Calculated properties

| Crystal | Case | Method | Remark | C_Q(⁶⁹Ga) [MHz] | Site spin magnetisation (Voronoi-cell integration) [electrons] |
|---|---|---|---|---|---|
| alpha-GaN | arsenic-manganese pair (AsN–MnGa), charge -1, spin 5/2, about C3v symmetry, nucleus: Ga with 4 N at 1.95 to 1.96 Å, 4.64 Å from the atom with the most spin | DD-PBE0 on HSE06 geometries | - | 1.73 | 0.011 |
| β-Ga2O3 | carbon-lithium pair (CO–LiGa), charge +1, spin 1/2, on the Ga site with 6 O at a mean 2.00 Å and the O site with 4 Ga at a mean 2.01 Å, about Cs symmetry, nucleus: Ga with 5 O at 1.91 to 2.00 Å, 3.41 Å from the atom with the most spin, mean of 2 alike | r²SCAN on HSE06 geometries | this charge is never the stable one | 37.5 | 0.004 |